r2SCAN meta-GGA predicts that tetragonal SrLa2Mg2Sn3 in P4/mmm has a mean atomic volume of 31.9 A^3/atom.
DFT (PBEsol) predicts that hexagonal ZrOsP in P-62m (compare: mixture) has a GGA-PBEsol atomic volume of 15.07 A^3/atom and a PBEsol formation energy of -1.013 eV/atom.
r2SCAN meta-GGA predicts that monoclinic NiMo2O7 in C2/c has a density ρ of 5.34 g/cm³ and an energy of cohesion of 5.50 eV/atom.
HSE06 hybrid DFT gives cubic CaO2 in Pa-3 a calculated Eg of 5.73 eV.
PBEsol, at the excited state's structure gives elpasolite Cs2LiLuCl6 a depth of the Ce³⁺ 5d level below the conduction band minimum of 1.50 eV.
HSE06 hybrid DFT gives tetragonal KCdSb in P4/nmm a calculated Eg of 0.34 eV.
r2SCAN meta-GGA gives orthorhombic Ce3Ga2B12 in Cmmm a calculated Eg of 0.00 eV.
r2SCAN meta-GGA predicts that tetragonal RbIO4 in I41/a has a density ρ of 4.01 g/cm³ and an energy of cohesion of 2.99 eV/atom. In experiments on it, the density is 3.918 g/cm³ (tetragonal H0_4).
r2SCAN meta-GGA gives triclinic Sr2CoSbO6 in P-1 a mean atomic volume of 12.4 A^3/atom.
r2SCAN meta-GGA predicts that orthorhombic BaLaCuS3 in Pnma has a calculated lowest direct bandgap of 1.28 eV.
r2SCAN meta-GGA gives tetragonal ScCoSi in P4/nmm a G of 82 GPa and a Young's modulus of 202 GPa.
r2SCAN+rVV10 gives tetragonal Cs2WCl4F2 in I4/mmm a calculated Eg of 0.42 eV.